Simulation summary

Calculations on the Va_H defect in CaBr2·6H2O in P321, no. 150 (Wyckoff position 6g (0.1, 0.42, 0.1)) with DD-RSH-CAM yield an ε(+1/0) − Ev of 2.40 eV, an Ec − ε(+1/0) of 5.11 eV, an ε(0/−1) − Ev of 2.42 eV and an Ec − ε(0/−1) of 5.09 eV.

Calculations on the K_Ba defect in Ba2GeSb4S10 in P4_2/mbc, no. 135 (in the growth environment that most promotes this defect) with r2SCAN+rVV10 with HSE06 band edges yield a charge-state +1 formation energy (EF at the VB maximum) of 0.49 eV and a charge-state -1 formation energy (EF at the VB maximum) of 0.92 eV.

Calculations on the Li_Cd defect in AgCuCdSiTe4 in I-4, no. 82 with hybrid DFT (HSE06) yield an ε(0/−1) − Ev of 0.04 eV and an Ec − ε(0/−1) of 1.13 eV.

With DFT (r2SCAN), we obtain for YMo2SbO9 in C2/c, no. 15 a nearest-neighbour bond length d(Mo–O) of 1.73 Å, a nearest-neighbour bond length d(Sb–O) of 1.99 Å and a nearest-neighbour bond length d(Y–O) of 2.30 Å.

Calculations on the neutral Va_S defect in Rb2MnS2 in Ibam, no. 72 (at the S-rich extreme) with r2SCAN+rVV10 yield a formation energy without structural relaxation of 4.65 eV and a total moment difference (final − initial) of 0.0 Bohr magnetons.

Calculations on the H_i defect in Ag10Si3S11 in P-1, no. 2 with DD-RSH-CAM yield an ε(+1/−1) − Ev of 1.62 eV and an Ec − ε(+1/−1) of 0.79 eV.

With DFT (r2SCAN), we obtain for the (103) surface plane of tetragonal molybdenum monoboride (top layer Mo, then Mo and B) a surface relaxation Δz of the outer Mo atoms (relative to the slab center, outward positive) of -0.20 Å.

With DFT (r2SCAN), we obtain for the (011) surface plane of Y4Rh3Zn in Pmmm, no. 47 (top layer Rh (out of YRh), then YZn and, on the other side, top layer Y (out of YRh), then YRh and YRh) a surface energy γ̄ (mean of top and bottom surfaces) of 1.48 J/m2 and an average tensile surface stress (τ11 + τ22)/2 of 0.5 N/m.

Calculations on the Fe_Ga-Ge_Ga associate in α-gallium nitride with hybrid DFT (HSE06) yield an ε(+1/0) − Ev of 2.22 eV and an Ec − ε(+1/0) of 0.98 eV.

Calculations on the Cl_S defect in PtP2S6 in C2, no. 5 (Wyckoff position 4c at (0.24, -0.0, 0.76)) with r2SCAN+rVV10 with HSE06 band edges yield an E_ZPL (electron capture, initial charge +1) of 1.17 eV, a relaxation energy for electron capture in charge state +1 of 0.46 eV, an avg. phonon energy (e⁻ capture at q = +1) of 30 meV, a lower bound on the electron–phonon coupling strength (Huang–Rhys S) for electron capture at defect charge +1 of 15.2, a classical electron capture barrier ΔEb (initial charge +1) of 0.28 eV and a peak emission energy Eem for electron capture at charge +1 (if radiative) of 0.71 eV.

Calculations on B on N's site next to B on N's site in h-BN in P63/mmc with hybrid DFT (HSE06) (remark: B_N(+1) may not be converged) yield a binding energy Eb (positive if bound) for p-type limit, EF = Ev of 2.78 eV.

Calculations on interstitial H in PtN2S2 in C2/m with DD-RSH-CAM yield an ε(+1/0) − Ev of 1.75 eV, an Ec − ε(+1/0) of 1.34 eV, an ε(0/−1) − Ev of 2.29 eV and an Ec − ε(0/−1) of 0.80 eV.

With r2SCAN+rVV10 with HSE06 band edges, we obtain for the La_Ba defect in Ba3TiS5 in I4/mcm, no. 140 (lattice site 8h, frac. coords 0.16 0.66 0, in the growth limit where the defect forms most readily) (remark: further charges may be stable) a charge-state +1 formation energy (EF at the VB maximum) of -1.40 eV.

With DFT (r2SCAN), we obtain for Gd8Sn3O8 in C2/m, no. 12 a calculated bandgap energy of 0.00 eV.

Calculations on the (010) surface plane of magnesium chromate in C2/m, no. 12 (top layer 2 O (out of 6 O), then Mg, Cr, 4 O (out of 6 O) and Mg2Cr2O4, from the bulk band edges) with hybrid DFT (HSE06) yield an EA of 4.46 eV.

With hybrid DFT (HSE06), we obtain for the (100) surface plane of perovskite bismuth indate in Pna2_1, no. 33 (top layer O, then O and Bi, from the bulk band edges) a valence band maximum below the vacuum level of 6.87 eV.